LAK on r2SCAN geometries gives MgZnO2 (Pmc21) with Sb on 12.5% of the Mg sites (2.6×10²¹ cm⁻³) (ordered alloy, periodic array of neutral dopants, at the undoped r2SCAN lattice, site symmetry m, no spin-orbit coupling) (remark: not checked against measurements; the host is distorted throughout the cell; another form is close in energy, and other methods may prefer it) a calculated mean position of the majority-spin Sb p level in the band gap with respect to the valence band top of 2.96 eV, a calculated onset of the majority-spin Sb p-derived gap state above the VBM of 2.89 eV, a calculated upper edge of the majority-spin antimony p level in the band gap above the valence-band maximum of 3.02 eV, a degree of filling of the majority-spin antimony p level in the forbidden gap of 100 % and a Sb weight of the majority-spin Sb p gap level of 51 %.